Computed values

| Formula | Space group | Theory | Result | lab value |
|---|---|---|---|---|
| zinc diphosphide (ZnP₂) | I4₁22, #98 | r²SCAN | density 3.804 g/cm³; mean distance to the nearest neighbour 2.276 Å; lattice constant a 7.286 Å; lattice constant c 4.188 Å; mean distance from the Zn site to its 4 nearest neighbours 2.449 Å | ZnP2 (phase not stated): density = 3.51 g/cm³ |
| Ta₃B₂ | P4/mbm, #127 | r²SCAN | density 14.91 g/cm³; mean distance to the nearest neighbour 2.240 Å; lattice constant a 6.183 Å; lattice constant c 3.289 Å; mean distance from the Ta site to its first shell of neighbours 2.587 Å | density = 15 g/cm³ (X-ray), a = 6.184 Å (U3Si2 type) |
| ScGaWO₆ | P3̄1c, #163 | HSE | density 6.748 g/cm³; mean distance to the nearest neighbour 1.943 Å; lattice constant a 5.099 Å; lattice constant c 8.621 Å; mean distance from the Ga site to its 6 nearest neighbours 2.032 Å | - |
| Ir4SbAs3Se4 | R3 | r²SCAN | density 10.78 g/cm³; mean distance to the nearest neighbour 2.480 Å; lattice constant a 8.595 Å; lattice constant c 10.34 Å; mean distance from Sb to its 4 nearest neighbours 2.558 Å; mean distance from As to its 4 nearest neighbours 2.477 Å | - |
| Bi₂STeI₂ | P3m1, #156 | HSE06+D3 | density 6.380 g/cm³; mean distance to the nearest neighbour 2.997 Å; lattice constant a 4.243 Å; lattice constant c 13.88 Å; mean distance from the I site to its 3 nearest neighbours 3.236 Å | - |
| KTlGe₂Br₆ | R3, #146 | HSE | density 3.655 g/cm³; mean distance to the nearest neighbour 2.696 Å; lattice constant a 8.068 Å; lattice constant c 20.99 Å; mean distance from the Ge site to its 6 nearest neighbours 3.021 Å | - |
| CdInSbS | R3m, #160 | r²SCAN | density 5.188 g/cm³; mean distance to the nearest neighbour 2.629 Å; lattice constant a 4.446 Å; lattice constant c 21.37 Å; mean distance from the Sb site to its 4 nearest neighbours 2.769 Å | - |
| LiInSn₂O₆ | R3, #146 | r²SCAN | density 6.471 g/cm³; mean distance to the nearest neighbour 2.051 Å; lattice constant a 5.347 Å; lattice constant c 14.15 Å; mean distance from the In site to its 6 nearest neighbours 2.184 Å | - |